Computed values

NbF₅ + SiCl₃ → NbF₄ + SiCl₃F (abstraction, gas phase) / PBE0-D3(BJ)//ωB97X-D3(BJ) (remark: the same calculation in ωB97M-V missed its lab check on transition metals' reaction enthalpies) / reaction enthalpy at 298 K -115.3 kJ/mol
the gas-phase reaction Hf(CH3O)3Cp + Si(OH)(NH2)3 → Hf(OSi(NH2)3)(CH3O)2Cp + CH3OH, second reactant: a molecular model of a silanol on nitride; surface modeled: silicon nitride / PW6B95-D3(BJ)//ωB97X-D3(BJ) (remark: not checked against measurements) / reaction enthalpy at 298 K -22.2 kJ/mol
gas-phase reaction HF + Si(NH2)3 → H + SiF(NH2)3, second reactant: a molecular model of a K centre, which is a threefold Si with an unpaired electron; surface modeled: silicon nitride / r2SCAN-D4//ωB97X-D3(BJ) (remark: not checked against measurements) / reaction enthalpy at 298 K -115.3 kJ/mol
metathesis reaction RhH(CO)₄ + Al(CH₃)₃ → Rh(CH₃)(CO)₄ + AlH(CH₃)₂ in the gas phase / r2SCAN-D4//ωB97X-D3(BJ) (remark: not checked against measurements) / reaction enthalpy at 298 K 73.7 kJ/mol
gas-phase reaction InH2(SiH3) → InH + SiH4 / r2SCAN-D4//PBE0-D3(BJ) (remark: not checked against measurements) / reaction enthalpy at 298 K 34.6 kJ/mol
the gas-phase silylation ReF6 + SiH4 → Re(SiH3)F5 + HF / r2SCAN-D4//ωB97X-D3(BJ) (remark: not checked against measurements; strong spin-orbit coupling is left out) / reaction enthalpy at 298 K 78.1 kJ/mol
formation of Hf(N(CH₃)₂)I3 and SiH₃I from HfI₄ and SiH₃N(CH₃)₂ by gas-phase ligand exchange / CCSD(T)//ωB97X-D3(BJ) (remark: not checked against measurements) / reaction enthalpy at 298 K 11.6 kJ/mol
gas-phase formation of TiBr₃I and HBr from TiBr₄ and HI by protonolysis / ωB97M-V//ωB97X-D3(BJ) (remark: this method missed its lab check on transition metals' reaction enthalpies) / reaction enthalpy at 298 K 13.1 kJ/mol / Gibbs energy of reaction at 100 °C and 1 bar 9.7 kJ/mol / Gibbs energy of reaction at 200 °C and 1 bar 8.9 kJ/mol / Gibbs energy of reaction at 300 °C and 1 bar 8.1 kJ/mol / Gibbs energy of reaction at 400 °C and 1 bar 7.4 kJ/mol